Simulation summary

compound	symmetry	functional	result
orthorhombic K4AuBr3	Cmmm	r2SCAN+rVV10 shifted to the HSE06 gap	refractive index n along [100] at λ = 589 nm 1.82; n_b(589 nm) 1.82; index of refraction for c-polarized light (589 nm) 1.85
trigonal PbPa2Se6	P-31m	r2SCAN+rVV10 shifted to the HSE06 gap	refractive index at 589 nm (E ⊥ c) 3.78; index of refraction for c-polarized light (589 nm) 3.63